Simulation summary

r2SCAN+rVV10 run on tetragonal Ag2PbHg2O4 [P4/nbm] finished: ρ_calc = 9.70 g cm⁻³, formation energy ΔE_cp relative to the most competing phases = 102 meV atom⁻¹, energy of cohesion = 2.94 eV atom⁻¹
HSE06 run on KBaBiTeO6 [P4/nmm] finished: calculated band gap E_g = 2.6 eV
PBE run on inverse spinel Mn2FeO4 [Imma] finished: atomic volume = 11 Å^3/atom
r2SCAN linear response, Monte Carlo run on monoclinic KNiCoF6 [P2/m] finished: linear-response Néel temperature T_N = 360 K
r2SCAN+rVV10 run on orthorhombic K2SnBi2 [Ibam] finished: calculated band gap E_g = 0.4 eV
PBE0 run on rhombohedral TlAlF6 [R-3] finished: calculated lowest direct bandgap = 6.44 eV, calculated E_g (with SOC) = 6.31 eV, ρ_calc = 5.24 g cm⁻³, formation energy ΔE_cp relative to the most competing phases = -3 meV atom⁻¹
r2SCAN+U run on monoclinic LiCuVF7 [C2] finished: net spin moment = 0.0 μB/atom
r2SCANh run on tetragonal SLAO [I4mm] finished: calculated lowest direct bandgap = 4.58 eV, ρ_calc = 5.98 g cm⁻³; vs observed: SrLaAlO4 (tetragonal, I4/mmm): density 5.93 g/cm³
r2SCAN+rVV10 run on monoclinic BaSrP2Se6 [P21] finished: net spin moment = 0.0 μB/atom
r2SCAN run on orthorhombic Mn2FeGe2 [Pnma] finished: atomic volume = 15 Å^3/atom
r2SCAN run on orthorhombic CsKFe2O4 [P2221] finished: atomic volume = 17 Å^3/atom
r2SCAN run on monoclinic NaMnB2O5 [C2/c] finished: atomic volume = 10 Å^3/atom
r2SCAN run on tetragonal Mn5IrSn2 [P4/mmm] finished: ΔE_f = -0.2 eV atom⁻¹
PBE run on orthorhombic CsCuZnF6 [Imma] finished: ΔE_f = -2.1 eV atom⁻¹
r2SCAN+U run on Na-ordered γ-NaCo2O4 finished: largest site-resolved magnetic moment = 1.05 Bohr magnetons, volume magnetization μ_0M = 0.00 T, ferromagnetic stabilization energy relative to the lowest competing magnetic order = -18 meV per magnetic atom; vs observed: Na0.5CoO2 (alloy, Pmmn): ordered moment 0.34 μB (for Co, Co1 site (larger moment), low temperature, neutron diffraction)
r2SCAN run on triclinic Na3LiIrO4 [P-1] finished: largest site-resolved magnetic moment = 1.18 Bohr magnetons, volume magnetization μ_0M = 0.00 T, ferromagnetic stabilization energy relative to the lowest competing magnetic order = -9 meV per magnetic atom
r2SCANh run on orthorhombic SbB2O4F [Pmn21] finished: atomic volume = 13 Å^3/atom
r2SCAN run on Ti3AlC [Pm-3m] finished: ΔE_f = -0.7 eV atom⁻¹
r2SCAN0 run on elpasolite Cs2KScCl6 [Fm-3m] finished: net spin moment = 0.0 μB/atom
r2SCAN run on K2CoH7 [P63mc] finished: net spin moment = 0.0 μB/atom
r2SCAN+U run on orthorhombic CaNiV2O5 [C2221] finished: formation energy ΔE_cp relative to the most competing phases = 76 meV atom⁻¹
PBE run on Ta3V2Si3 [P63/mcm] finished: ρ_calc = 10.27 g cm⁻³, formation energy ΔE_cp relative to the most competing phases = -10 meV atom⁻¹, energy of cohesion = 6.72 eV atom⁻¹, density of states at the Fermi level = 0.80 per eV per atom
r2SCAN run on orthorhombic NaCaMo2O6 [Pmc21] finished: net spin moment = 0.0 μB/atom
HSE06 run on orthorhombic La(CN2)Cl [Pnma] finished: calculated band gap E_g = 4.7 eV